DFT results

underdense amorphous InGaZnO4 of density 5.24 g/cm³, Zn atom (bonded to 5 O at 2.01 to 2.18 Å), pristine structure from quench run 6 / LAK on r2SCAN geometries (remark: such values missed their lab check; a learned potential made the glass) / C_Q(⁶⁷Zn): 17.5 MHz
amorphous 1:3:6 indium-gallium-zinc oxide, Zn atom (bonded to 4 O; 2.61 Å from the defect) at an O vacancy holding one H (charge -1; as H on metal; the missing O was bonded to 1 Ga and 2 Zn; nearest metals Ga at 1.5 Å, Zn at 1.7 Å, Zn at 1.8 Å, Zn at 2.7 Å and Ga at 3.3 Å) / HSE06 on r2SCAN geometries (remark: such values missed their lab check; a learned potential made the glass; metals trap two of the electrons, and in HSE06 such forms are almost never as stable as charge +1) / C_Q(⁶⁷Zn): 28.6 MHz
a-InZnO (In:Zn = 1:3), Zn atom (with a share of the trapped electrons; neighbours O at 1.95, 1.98 and 2.10 Å; nearest metal Zn at 2.51 Å; 1.63 Å from the defect) at an O vacancy (charge 0; the missing O was bonded to 2 In and 2 Zn; nearest metals Zn at 1.6 Å, In at 2.0 Å, Zn at 2.2 Å, In at 2.6 Å and Zn at 2.7 Å) / r²SCAN (remark: such values missed their lab check; a learned potential made the glass; it may ionize in a larger cell) / C_Q(⁶⁷Zn): 14.0 MHz / electric field gradient asymmetry parameter: 0.45
amorphous In-Ga-Zn oxide (In:Ga:Zn = 1:3:2), Zn atom (bonded to 4 O; 3.99 Å from the defect) at interstitial H (charge -1; as H on metal; nearest metals Zn at 1.6 Å, In at 2.1 Å, Ga at 2.4 Å, Ga at 3.1 Å and Ga at 3.2 Å) / r²SCAN (remark: such values missed their lab check; a learned potential made the glass; usually not the lowest form at this charge; includes a lasting rearrangement of the glass) / C_Q(⁶⁷Zn): -11.9 MHz / electric field gradient asymmetry parameter: 0.61
a-InZnO (In:Zn = 1:1), Zn atom (bonded to 4 O; 3.38 Å from the defect) at interstitial H (charge -1; as a hydroxyl; nearest metals Zn at 2.3 Å, In at 2.5 Å, In at 2.6 Å, In at 2.8 Å and In at 2.8 Å) / LAK on r2SCAN geometries (remark: such values missed their lab check; a learned potential made the glass; metals trap two of the electrons, and in HSE06 such forms are almost never as stable as charge +1; includes a lasting rearrangement of the glass) / C_Q(⁶⁷Zn): 27.8 MHz
a-InZnO (In:Zn = 1:5), Zn atom (bonded to 4 O at 1.94 to 2.06 Å) (the lower in coupling of 2 such), pristine structure from quench run 2 / r2SCAN with semicore states (remark: such values missed their lab check; a learned potential made the glass) / C_Q(⁶⁷Zn): 14.8 MHz
amorphous In-Ga-Zn oxide (In:Ga:Zn = 1:1:4), Zn atom (bonded to 5 O; 3.82 Å from the defect) at an O vacancy (charge 0; the missing O was bonded to 2 Ga and 1 Zn; nearest metals Ga at 1.4 Å, Ga at 1.6 Å, Zn at 1.7 Å, Ga at 3.1 Å and Ga at 3.5 Å) / HSE06 on r2SCAN geometries (remark: such values missed their lab check; a learned potential made the glass) / C_Q(⁶⁷Zn): 29.7 MHz
amorphous 1:1:2 indium-gallium-zinc oxide, Zn atom (bonded to 4 O at 1.93 to 1.97 Å), pristine structure from quench run 5 / LAK on r2SCAN geometries (remark: such values missed their lab check; a learned potential made the glass) / C_Q(⁶⁷Zn): -9.9 MHz